{"formula": "beta-Bi2Pd", "case": "spin-orbit: if heavy", "xc": "Eliashberg theory (on r²SCAN's linear response, with PBEsol's spin-orbit correction)", "clean-limit coherence length (r2SCAN, with any SOC correction) [nm]": 40, "r2SCAN pairing gap variation over the Fermi surface, with spin-orbit correction if any [%]": 26, "λ⟨ω²⟩ (r2SCAN, with any SOC correction) [meV²]": 65}